Calculations on TaPd2 [Immm, no. 71] with r2SCAN yield a density of electronic states g(E) within roughly 0.2 eV on either side of the Fermi level of 0.557 states/eV per atom and an average Fermi velocity of 5.415 10⁵ m/s. Calculations on niobium metal [Cccm, no. 66] with PBEsol yield a density of electronic states g(E) within roughly 0.2 eV on either side of the Fermi level of 1.084 states/eV per atom. Calculations on NiAgTe [P4/nmm, no. 129] (on the lattice of NiCuTe) with r2SCAN yield a density of electronic states g(E) within roughly 0.2 eV on either side of the Fermi level of 0.403 states/eV per atom, a direction-averaged Drude plasma frequency of 4.929 eV, an in-plane Drude plasma frequency of 5.252 eV, an intraband plasma frequency ω_p (E ∥ c) of 4.212 eV, a ρ × λ (directional average) of 12.55 10⁻¹⁶ Ω m² and an in-plane ρλ product of 11.13 10⁻¹⁶ Ω m². With r2SCAN, we obtain for Au5InP [P4/mmm, no. 123] a density of electronic states g(E) within roughly 0.2 eV on either side of the Fermi level of 0.328 states/eV per atom.